Computed values

| Formula | Symmetry | Case | Functional | Result |
|---|---|---|---|---|
| monoclinic GdCa<sub>3</sub>Sb<sub>3</sub> | Cc | antimony-121 Mössbauer spectra | r2SCAN+rVV10 | mean isomer shift against InSb 1.46 mm/s |
| cubic NiFr<sub>2</sub>H<sub>6</sub> | Fm-3m | - | r2SCAN+SOC | r2SCAN gap with the coupling 3.68 eV |
| orthorhombic Rb<sub>3</sub>AsO<sub>4</sub> | Pnma | - | r2SCAN shifted to the HSE06 gap | refractive index at long wavelengths 1.60; electronic permittivity 2.57; refractive index at 589 nm 1.62; birefringence at long wavelengths 0.006; birefringence at 589 nm 0.007; Abbe number 54 |
| cubic Cr<sub>4</sub>Mn<sub>3</sub>BaO<sub>12</sub> | Im-3 | - | r2SCAN+U | site moments (Mn) 3.43 μB; site moments (Cr) 2.33 μB |